{"compound": "a-InGaZnO (In:Ga:Zn = 1:1:2)", "system": "O atom (neighbours Ga at 1.93 Å (which has 3 O), Zn at 1.96 Å (4 O), In at 2.13 Å (5 O), Zn at 2.25 Å (5 O); 3.06 Å from the defect) at an O vacancy (charge 0; the missing O was bonded to 2 Ga and 1 Zn; nearest metals Ga at 1.5 Å, Ga at 1.7 Å, Zn at 2.0 Å, Zn at 3.5 Å and Ga at 3.6 Å), spectrum broadened by 1 eV, photon energies calibrated using the experimental ZnO peak", "method": "r2SCAN with a full core hole", "remark": "such values missed their lab check; a learned potential made the glass", "E_onset (O K-edge, σ = 0.25 Mb) [eV]": 531.64, "intensity-weighted mean energy of the O K-edge absorption (528–548 eV) [eV]": 538.67, "O K-edge XANES peak energy (peak 1 of 3) [eV]": 534.1, "O K-edge XAS peak position (peak 2 of 3) [eV]": 538.7, "O K-edge XANES peak position (peak 3 of 3) [eV]": 543.2}
{"compound": "a-InGaZnO (In:Ga:Zn = 4:1:1)", "system": "O atom (bonded to 3 In; to 4 In without the defect; 3.64 Å from the defect) at an O vacancy holding one H (charge -1; as H on metal; the missing O was bonded to 4 In; nearest metals In at 1.6 Å, In at 2.0 Å, In at 2.3 Å, In at 2.7 Å and In at 3.8 Å)", "method": "r2SCAN meta-GGA", "remark": "not checked against measurements; a learned potential made the glass; it may ionize in a larger cell; metals trap two of the electrons, and in HSE06 such forms are almost never as stable as charge +1; without the cell's charged background, about 0.2 eV higher per unit of positive charge; with the core hole its sign may differ", "initial-state O 1s core-level binding energy shift relative to the O average in the defect-free film [eV]": -0.49, "initial-state ΔBE(O 1s) vs. the same atom without the defect [eV]": -0.37}